NaYTe4O10 (space group P42/nbc)
functional: HSE06
enthalpy of formation: -1.60 eV atom⁻¹